{"compound": "PtCo3Al4", "space_group": "Im-3m", "method": "MACE-MPA-0 (machine-learned potential)", "bulk modulus B [GPa]": 190}
{"compound": "Li2ZnSiO4", "space_group": "C2/m", "method": "GAM", "enthalpy of formation [eV atom⁻¹]": -1.80}
{"compound": "HfCuGeSi", "space_group": "P4/nmm", "method": "MACE-MPA-0 (machine-learned potential)", "frequency of the lowest Γ-point optical mode (negative values denote imaginary frequencies) [cm⁻¹]": 83.43}
{"compound": "ordered In0.2Ga0.8P0.8Sb0.2", "space_group": "Imm2", "system": "+2% equibiaxial strain in (001), other strain components zero", "method": "PET-MAD-S 1.6+D3(BJ) (machine-learned potential)", "strain energy per atom [meV atom⁻¹]": 8.412, "average in-plane stress (tensile positive) [GPa]": 2.887}